First-principles data

## C$_2$CdN$_2$Se$_2$ in P2$_1$/c
HSE06+D3(BJ) results
remark: doubtful: it includes the strain energy of another functional's geometry
ΔE$_f$: 0.3 eV/atom

## Zn4SnGeO8 in C2/m
SevenNet-l3i5+D3(BJ) (machine-learned potential) results
Voigt–Reuss–Hill shear modulus: 57.21 GPa
VRH Young's modulus: 152.9 GPa
Poisson's ratio (Voigt–Reuss–Hill average): 0.336
longitudinal wave velocity of the polycrystalline aggregate: 6.171 km s⁻¹
transverse acoustic velocity v$_T$ in polycrystalline form: 3.066 km s⁻¹
Debye temperature from elastic wave velocities: 456.2 K

## C$_2$In$_2$TaZr$_3$ in P3m1
SevenNet-l3i5 (machine-learned potential) results
ΔE$_f$: -0.7 eV/atom

## CSe2 in P42/mnm, at 3 GPa
HSEsol results
calculated band gap: 1.9 eV